Calculated properties

Crystal, Space group, Method, Optical refractive index
LiZnI5, Cm, "r2SCAN, of the electrons alone", 1.971